DFT results

PET-MAD-S 1.6 (machine-learned potential) run on orthorhombic SbTe2I (#51) finished: average volume per atom = 37.7 Å3/atom